formula	system	theory	remark	calculated average energy of the Bi s in-gap band measured from the valence-band maximum [eV]	calculated Bi-s impurity band bottom relative to E$_{V}$ [eV]	calculated Bi s gap-band top above the valence-band top [eV]	filling of the Bi s level in the gap [%]	Bi s gap level, fraction on Bi [%]
Bi-doped β-Ga$_{2}$O$_{3}$ (C2/m, 1.67% of Ga sites substituted, 6.3×10²⁰ cm⁻³)	periodic array of neutral dopants, site beside 6 O, at the undoped r2SCAN lattice, no spin-orbit coupling	LAK on r2SCAN geometries	not checked against measurements	1.27	1.21	1.28	100	28